{"formula": "orthorhombic hafnium dioxide", "sg": "Pca2_1", "case": "interstitial P", "xc": "HSE06", "remark": "a lower state may be missing; an unsure finite-size correction; the host's gap may be too narrow; this method missed its lab check", "E(+3/+5) - E_VBM [eV]": 2.53, "E_CBM - E(+3/+5) [eV]": 3.54}
{"formula": "alpha-aluminum trifluoride", "sg": "R-3c", "case": "Al-site Mg", "xc": "HSE06", "remark": "a lower state may be missing; the host's gap may be too narrow; not checked against measurements", "E(-1/0) - E_VBM [eV]": 1.22, "E_CBM - E(-1/0) [eV]": 9.31}
{"formula": "rhombohedral IGZO", "sg": "R3m", "case": "Ga-site Mg", "xc": "HSE06", "remark": "a lower state may be missing; a charge may not be stable; the carriers may be the host's own; the host's gap may be too narrow; not checked against measurements", "E(0/+1) - E_VBM [eV]": 0.42, "E_CBM - E(0/+1) [eV]": 2.62}
{"formula": "cubic dysprosium(III) oxide", "sg": "Ia-3", "case": "interstitial P", "xc": "DD-RSH-CAM", "remark": "a lower state may be missing; the host's gap may be too wide; this method missed its lab check; 4f levels left out", "E(+1/+3) - E_VBM [eV]": 4.36, "E_CBM - E(+1/+3) [eV]": 2.38, "E(-1/+1) - E_VBM [eV]": 4.73, "E_CBM - E(-1/+1) [eV]": 2.00, "E(-3/-1) - E_VBM [eV]": 5.03, "E_CBM - E(-3/-1) [eV]": 1.70}
{"formula": "interstitial In atom in porous organosilicate glass (SiCOH) with two methyls per three Si atoms", "case": "mean over cells' lowest sites", "xc": "r²SCAN", "remark": "not checked against measurements; the glass is a bond-switching model; inside a band", "E(+1/+2) - E_VBM [eV]": -0.57}
{"formula": "bixbyite indium sesquioxide", "case": "O-site F paired with O-site N, in its lowest form at each charge", "xc": "DD-r²SCAN", "remark": "the pair may not be bound; its two charges lie on unlike sites or axes; not checked against measurements", "E(+1/+2) - E_VBM [eV]": 1.51, "pressure derivative of the (+2/+1) level position above the valence-band maximum [meV/GPa]": -3, "d(EC − ET)/dp, +2/+1 level [meV/GPa]": 38}
{"formula": "monoclinic gallia", "case": "O-site Br, on the 4i site with 3 Ga neighbours at a mean 1.91 Å", "xc": "r²SCAN with HSE06 band edges", "remark": "the carriers may be the host's own; a charge may not be stable; the host's gap may be too narrow; this method missed its lab check", "E(+1/+2) - E_VBM [eV]": 0.46, "E_CBM - E(+1/+2) [eV]": 3.74}
{"formula": "wurtzite AlN", "sg": "P63mc", "case": "vacancy of Al next to a vacancy of N, in its lowest form at each charge", "xc": "r²SCAN", "remark": "not checked against measurements", "E(-1/0) - E_VBM [eV]": 1.67, "pressure derivative of the (0/-1) level position above the valence-band maximum [meV/GPa]": -24, "d(EC − ET)/dp, 0/-1 level [meV/GPa]": 67}
{"formula": "monoclinic ordered In0.125Al0.875N", "sg": "Cm", "case": "interstitial Ti, an ordered alloy", "xc": "r²SCAN with HSE06 band edges", "remark": "a lower state may be missing; less sure for a partly filled d or f shell; the host's gap may be too narrow", "E(+1/+2) - E_VBM [eV]": 3.72, "E_CBM - E(+1/+2) [eV]": 0.81}
{"formula": "interstitial In atom in a-SiOₓ (x = 1.5)", "case": "mean over cells' lowest sites", "xc": "r²SCAN", "remark": "not checked against measurements; the glass is a bond-switching model; charge or spin leaves the guest in some cells; a charge between them is left out, as it didn't stay on the guest; inside a band", "E(+1/+3) - E_VBM [eV]": -0.83}
{"formula": "molybdenite (molybdenum(IV) sulfide)", "sg": "P6_3/mmc", "case": "S-site N", "xc": "DD-RSH-CAM", "remark": "may be too deep; this method missed its lab check", "E(-1/0) - E_VBM [eV]": 0.38, "E_CBM - E(-1/0) [eV]": 1.09}
{"formula": "a vacancy of S in free-standing monolayer 2H-WS2", "xc": "HSE06", "remark": "such values missed their lab check", "E(-1/0) - E_VBM [eV]": 2.01, "E_CBM - E(-1/0) [eV]": 0.35, "CTL (0/-1) w.r.t. vacuum [eV]": -4.10}
{"formula": "C on Sb's site in free-standing monolayer antimonene (buckled honeycomb)", "xc": "rev-vdW-DF2", "remark": "such values missed their lab check", "E(0/+1) - E_VBM [eV]": -0.31, "E_CBM - E(0/+1) [eV]": 1.53, "CTL (+1/0) w.r.t. vacuum [eV]": -5.27, "E(-1/0) - E_VBM [eV]": 1.03, "E_CBM - E(-1/0) [eV]": 0.19, "CTL (0/-1) w.r.t. vacuum [eV]": -3.93}
{"formula": "orthorhombic tritantalum pentanitride", "sg": "Cmcm", "case": "N-site B, on the 4c site with 4 Ta neighbours at a mean 2.14 Å", "xc": "r²SCAN with HSE06 band edges", "remark": "a charge may not be stable", "E(-2/0) - E_VBM [eV]": 2.10, "E_CBM - E(-2/0) [eV]": 0.17}
{"formula": "wurtzite zinc monoxide", "case": "Zn-site Pt", "xc": "r²SCAN with HSE06 band edges", "remark": "spin-orbit coupling matters here, and is left out; less sure for a partly filled d or f shell; the host's gap may be too narrow", "E(+1/+2) - E_VBM [eV]": 0.87, "E_CBM - E(+1/+2) [eV]": 1.67, "E(0/+1) - E_VBM [eV]": 1.77, "E_CBM - E(0/+1) [eV]": 0.78, "E(-1/0) - E_VBM [eV]": 2.37, "E_CBM - E(-1/0) [eV]": 0.17}
{"formula": "cubic yttrium(III) oxide", "sg": "Ia-3", "case": "Y-site C, on the 24d site with 6 O neighbours at a mean 2.28 Å", "xc": "DD-RSH-CAM", "remark": "a charge may not be stable; the host's gap may be too wide; this method missed its lab check", "E(-2/-1) - E_VBM [eV]": 6.42, "E_CBM - E(-2/-1) [eV]": 0.66}